With r2SCAN+rVV10, we obtain for the reaction O-H* + HfBr4 → O-HfBr3* + HBr (first ligand exchange) on hydroxylated m-HfO2(-111) (2.3 terminal OH nm⁻², 2.3 bridging OH nm⁻²) (in-plane supercell area 1.31 nm²) (remark: this method missed its lab check on barriers; a lower path may exist; other bonds change too) an energy barrier measured from the adsorbed state of 0.79 eV, a transition-state energy relative to the separated reactants of -2.04 eV, a reverse activation energy from an intermediate of 1.16 eV and a ΔE‡_overall, largest rise from any state to a subsequent one, desorption step included of 1.31 eV.
Calculations on the reaction Hf(NMe2)4 → Hf(NMe2)3* + NMe2* (Hf(NMe2)4 = tetrakis(dimethylamido)hafnium) on bare CoSi2(111), ending in a Si-Co-Si trilayer (1.10 nm² cell) with RPBE//r2SCAN+rVV10 (remark: r2SCAN+rVV10 missed its lab check on barriers; crowded by its periodic images) yield a reaction barrier from the adsorbed state of 0.48 eV and a transition-state energy relative to the separated reactants of 0.40 eV.
With optB88-vdW//r2SCAN+rVV10, we obtain for the reaction O-H* + Ru(dmpd)2 → O-Ru(dmpd)* + Hdmpd (Ru(dmpd)2 = bis(2,4-dimethylpentadienyl)ruthenium) on β-Si3N4(0001) with 6.0 OH/nm² and 6.0 NH/nm² (in-plane cell area 1.50 nm²) (remark: r2SCAN+rVV10 missed its lab check on barriers; a lower path may exist; the saddle may be that of another motion; the slab has a lower form) a reaction barrier from the adsorbed state of 0.90 eV and a transition-state energy relative to the separated reactants of -0.13 eV.
Calculations on the reaction O-Si(nPr)Cl2* + H2O → O-Si(nPr)Cl(OH)* + HCl (co-reactant's ligand exchange; following O-H* + Si(nPr)Cl3 → O-Si(nPr)Cl2* + HCl; the grafted Si is bonded to one O of the surface) on amorphous SiO2 with 4.1×10¹⁴ OH/cm² (in-plane supercell area 1.45 nm²) with RPBE//r2SCAN+rVV10 (remark: r2SCAN+rVV10 missed its lab check on barriers; a lower path may exist; one patch of a glass that a learned potential made) yield an energy barrier measured from the adsorbed state of 0.89 eV, a transition-state energy relative to the separated reactants of 0.83 eV and an activation energy of the reverse reaction starting from the adsorbed products of 0.86 eV.
Calculations on the reaction AlMe2* → AlMe* + Me* (further dissociation; following AlMe3 → AlMe2* + Me*; the grafted Al is bonded to three Rh of the surface) on bare Rh(111) (0.99 nm² cell) with RPBE//r2SCAN+rVV10 (remark: not checked against measurements; its electronic state is in doubt; r2SCAN+rVV10's magnetism here may be an artefact) yield a barrier height of 0.04 eV and a reverse barrier of -0.02 eV.
Calculations on the reaction SiCl2(g) → SiCl2* (addition to dangling bonds; the Si atom bridges the two sites) at the two atoms of the upper terrace's last dimer (bare Si and bare Si) on stepped Si(001)-(2×1) with rebonded SB steps, H-terminated except at the reaction site (in-plane supercell area 4.73 nm²) with r2SCAN+rVV10 (remark: this method missed its lab check on barriers; no saddle was found) yield an activation energy from the start of the reaction path of 0.00 eV.
With r2SCAN+rVV10, we obtain for the reaction Mo(cht)(CO)3 → C10H7MoO3* + H* (by C-H scission; Mo(cht)(CO)3 = tricarbonyl(cycloheptatriene)molybdenum) on clean copper (111) surface (in-plane cell area 0.88 nm²) (remark: this method missed its lab check on barriers; crowded by its periodic images; the adsorbed molecule has a nearly broken bond) a reaction barrier from the adsorbed state of 0.68 eV.
With optB88-vdW//r2SCAN+rVV10, we obtain for the reaction RuO4 → RuO3* + O* on Cu2O(100) with 5.6 bridging OH per nm² (a model of copper's native oxide) (1.43 nm² cell) (remark: r2SCAN+rVV10 missed its lab check on barriers; a lower path may exist; a spin crossing wasn't calculated; a structure isn't fully relaxed; an electron probably moves on adsorption; its electronic state is in doubt) a reaction barrier from the adsorbed state of 1.11 eV.
Calculations on the reaction CH3* + H* → CH4(g) (recombinative desorption) at the two atoms of one dimer (Ge-CH3 and Ge-H) on H/Si(001)-(2×1), H-covered everywhere but the reaction site (in-plane supercell area 2.36 nm²) with ωB97M-V//r2SCAN+rVV10 (remark: r2SCAN+rVV10 missed its lab check on barriers) yield a barrier height of 2.80 eV and an activation energy of the reverse reaction starting from the adsorbed products of 1.71 eV.
With r2SCAN+rVV10, we obtain for the reaction C3H9OSi* + H2 → C3H10OSi + H* at a full inhibitor layer of (diethylamino)trimethylsilane (bound by SiMe3(NEt2) + H* → SiC3H9* + C4H11N; 2.7 per nm²) on amorphous Al2O3 with 7.2 OH per 100 Å² of surface (in-plane cell area 1.11 nm²) (remark: this method missed its lab check on layers' densities and losses; one patch of a glass that a learned potential made; the slab has a lower form) a reaction barrier from the adsorbed state of 1.63 eV, a transition-state energy relative to the separated reactants of 1.57 eV, an E(adsorbed products) − E(separated reactants) of 0.97 eV, an energy of the separated products relative to the separated reactants of 2.24 eV and a by-product desorption energy of 1.27 eV.
Calculations on the reaction BCl3 → BCl2* + Cl* (dissociative adsorption) on adsorbate-free W(110) (in-plane supercell area 1.13 nm²) with r2SCAN+rVV10 (remark: this method missed its lab check on barriers) yield an energy barrier measured from the adsorbed state of 0.12 eV, a transition-state energy relative to the separated reactants of -2.23 eV and a reverse barrier of 1.03 eV.
With r2SCAN+rVV10, we obtain for the etch step HCl(g) → Cl (on 1 Ga) + H (on 1 OH) (HCl splitting its H-Cl bond, starting over Ga and O) on hydroxylated β-Ga2O3(010), with 5.8 terminal OH and 5.8 bridging OH per nm² (A_cell = 1.37 nm²) (remark: not checked against measurements; no saddle was found; the barrier from the intact adsorbed state is unknown) an activation energy relative to the start of the reaction path of 0.00 eV.
With r2SCAN+rVV10, we obtain for the reaction O-H* + Hf(NEtMe)4 → O-Hf(NEtMe)3* + HNEtMe (first ligand exchange) on wurtzite ZnO(0001) with a bridging hydroxyl coverage of 5.6 OH/nm² (in-plane supercell area 1.08 nm²) (remark: this method missed its lab check on barriers; crowded by its periodic images; other bonds change too; the polar slab has an unscreened field) an activation energy from the start of the reaction path of 0.18 eV, a transition-state energy relative to the separated reactants of -2.75 eV and an activation energy of the reverse reaction starting from the adsorbed products of 0.65 eV.
Calculations on the reaction H(g) + Cl* → HCl(g) (abstraction by a radical) at a surface Ge atom on Cl-covered Ge(110) (1.36 nm² cell) with RPBE//r2SCAN+rVV10 (remark: r2SCAN+rVV10 missed its lab check on barriers; includes the strain of a crowded layer) yield an energy barrier measured from the adsorbed state of 0.03 eV, a transition-state energy relative to the separated reactants of 0.07 eV, an activation energy of the reverse reaction starting from the adsorbed products of 2.04 eV and a ΔE‡_overall, largest rise from any state to a subsequent one, desorption step included of 0.07 eV.
With optB88-vdW//r2SCAN+rVV10, we obtain for the reaction MoF6 → MoF5* + F* (with one of the surface's OH pulled off it and onto the Mo, so that the unit has no bond to the surface) on amorphous MoO3 with 4.1 OH per nm² (a model of molybdenum's native oxide) (1.46 nm² cell) (remark: r2SCAN+rVV10 missed its lab check on barriers; from a constrained structure, not a true saddle; one patch of a glass that a learned potential made) a reaction barrier from the adsorbed state of 0.31 eV and a transition-state energy relative to the separated reactants of -0.03 eV.
Calculations on the reaction N-H* + HfCp(OMe)3 → N-Hf(C5H5)(OMe)2* + MeOH (HfCp(OMe)3 = (cyclopentadienyl)trimethoxohafnium) on AlN(0001), with NH2 on three in four of the top Al atoms and NH3 on the rest (1.00 nm² cell) with optB88-vdW//r2SCAN+rVV10 (remark: r2SCAN+rVV10 missed its lab check on barriers; a lower path may exist; the polar slab has an unscreened field) yield a reaction barrier from the adsorbed state of 1.31 eV and a transition-state energy relative to the separated reactants of 0.39 eV.
Calculations on the etch step *IrO2 + *O → IrO3(g) (the Ir is an adatom, and takes O from the terrace) on Ir(111) with 3.9 O per nm² on its terrace (1.02 nm² cell) with r2SCAN+rVV10 (remark: not checked against measurements; a higher saddle may lie on the way; its electronic state is in doubt) yield an activation energy barrier of 1.11 eV and an E_a,rev (from the adsorbed products) of 0.18 eV.
With rev-vdW-DF2 on r2SCAN+rVV10 geometries, we obtain for the reaction Si-O + H2O → Si-OH + H-O of one molecule with one Si-O bond in amorphous Si2N2O (at the bond with the lowest transition state found) (remark: barely checked against measurements; a learned potential made the glass; probably about 0.2 eV too low, to judge by coupled cluster on molecules; the attacked bond doesn't fully break) an E_TS − E(lowest state of the molecule beside the bond) of 0.55 eV.
With rev-vdW-DF2//r2SCAN+rVV10, we obtain for the reaction [C2F3O2]* + Hf(NMe2)4 → NMe2* + [C2F3O2]Hf(NMe2)3* (Hf(NMe2)4 = tetrakis(dimethylamido)hafnium) at a full inhibitor layer of CF3COOH (bound by CF3COOH → C2O2F3* + ½ H2; 6.3 per nm²) on clean ruthenium (0001) surface (in-plane cell area 1.57 nm²) (remark: not checked against measurements; from a constrained structure, not a true saddle; its electronic state is in doubt; the adsorbed precursor is ionized, so this holds only at about one per cell) a reaction barrier from the adsorbed state of 6.56 eV.
With PBE0-D3(BJ) on r2SCAN+rVV10 geometries, we obtain for the reaction Si-N + NH3 → Si-NH2 + H-N of one molecule with one Si-N bond in Si46N32C26H28 model of a-SiCN:H at 21 at% H (bond with min. E_TS among those tested) (remark: barely checked against measurements; the glass is a bond-switching model; this glass's gap and easiest reactions may be those of defects; probably about 0.2 eV too low, to judge by coupled cluster on molecules; the molecule may have easier ways to react) an E_TS − E(lowest state of the molecule beside the bond) of 0.27 eV.
Calculations on the reaction H* + H* → H2(g) (recombinative desorption) at neighbouring atoms of two dimers in one row (Ge-H and Ge-H) on H-terminated Ge(001)-(2×1) with a single Sb atom as the dimer partner of the first atom (Sb not H-terminated, 2.56 nm² slab cell) with r2SCAN+rVV10 (remark: this method missed its lab check on barriers) yield a barrier height of 1.66 eV and an activation energy of the reverse reaction starting from the adsorbed products of 0.14 eV.